Compound & Space group & Case & Method & Remark & Result \\
\hline
triclinic Co$_{2}$B$_{2}$O$_{5}$ (cobalt pyroborate) & P$\bar{1}$, no. 2 & point defect Cr$_\text{Co}$ (site 2 of 2), 1 in 8 & r²SCAN & doubtful: two programs disagree under PBEsol & largest spin moment on one atom 2.623 μB \\
tetragonal AuBr$_{6}$Cs$_{2}$Mn & I4/mmm, no. 139 & - & r2SCAN-L & - & largest spin moment on one atom 3.884 μB \\
orthorhombic AlCrSe$_{3}$ & Cmc2$_{1}$, no. 36 & 2D form, 2 layers & rVV10 & - & largest spin moment on one atom 2.940 μB \\
monoclinic MnNaO$_{4}$Rb$_{2}$(010) surface & P2$_{1}$/m, no. 11 & 5.9 Å film & HSEsol & - & largest spin moment on one atom 1.632 μB \\
trigonal Br$_{6}$CoMg$_{2}$ & P$\bar{3}$1m, no. 162 & 2D form, 2 layers & BEEF-vdW & - & largest spin moment on one atom 2.468 μB \\
hexagonal VSe$_{2}$ (vanadium diselenide) & P$\bar{6}$m2, no. 187 & - & SCAN+rVV10 & - & largest spin moment on one atom 1.141 μB \\
monoclinic La$_{2}$MgO$_{6}$Rh(010) surface & P2$_{1}$/c, no. 14 & 5.6 Å film & r²SCAN & - & largest spin moment on one atom 0.533 μB \\
monoclinic Ca$_{2}$CuF$_{8}$(100) surface & C2/m, no. 12 & 4.4 Å film & HSE & - & largest spin moment on one atom 0.617 μB \\
Cs6Ca6SeI17 & Cm & - & r²SCAN & - & largest spin moment on one atom 0.702 μB \\
trigonal FeIO$_{6}$Rb(11$\bar{2}$0) surface & P312, no. 149 & 10.1 Å film & GGA-PBEsol & - & largest spin moment on one atom 2.853 μB \\
TbAgTe2 & P-421m & - & r²SCAN & not the ground state & largest spin moment on one atom 5.776 μB \\
rhombohedral CuF$_{6}$Rh & R$\bar{3}$, no. 148 & - & GGA-PBEsol & - & largest spin moment on one atom 0.775 μB \\
trigonal F$_{6}$LiRbRu & P312, no. 149 & - & r²SCAN & - & largest spin moment on one atom 1.347 μB \\
3R-CuO$_{2}$Y & - & point defect Ge$_\text{Cu}$, 1 in 7 & r²SCAN & doubtful: the result may have an error that comes from the set-up or the analysis & largest spin moment on one atom 0.117 μB \\
monoclinic Mg$_{5}$O$_{6}$V(010) surface & C2/m, no. 12 & 13.4 Å film & HSEsol & - & largest spin moment on one atom 2.624 μB \\
Mg3MnN3 & P3 & - & LDA+U & - & largest spin moment on one atom 2.094 μB \\
Cu1 H1 O5 Se1 Tl1 & P2$_{1}$/m & - & LDA & not the ground state & largest spin moment on one atom 0.001 μB \\
CdCoOS & - & thin (100)-oriented layer, about 11 Å thick (on the ordered crystal's own axes), with Zn for the outermost Cd & HSE & doubtful: the cells may differ in a second way, such as a distortion that only some of them made, so their differences needn't come from the stated change & largest spin moment on one atom 2.526 μB \\
monoclinic HfO$_{4}$V(010) surface & P2/c, no. 13 & 5.1 Å film & HSE & - & largest spin moment on one atom 0.790 μB \\
cubic F$_{6}$KMnRb & F$\bar{4}$3m, no. 216 & - & HSE & - & largest spin moment on one atom 2.659 μB \\
tetragonal Cr$_{2}$La$_{3}$N$_{6}$ & I4/mmm, no. 139 & - & GGA-PBEsol & doubtful & largest spin moment on one atom 0.000 μB; spin polarisation near the Fermi level 19.28 % \\
SrCuO6I & P312 & (11-20) surface, 7.7 Å film & r2SCAN+D4 & - & largest spin moment on one atom 0.656 μB \\
rhombohedral Ba$_{6}$Ni$_{5}$O$_{15}$ & R32, no. 155 & - & BLYP & - & largest spin moment on one atom 1.491 μB \\
orthorhombic Ba$_{4}$Co$_{2}$Cu$_{4}$O$_{4}$S$_{3}$Se & Amm2, no. 38 & - & HSE & - & largest spin moment on one atom 2.607 μB \\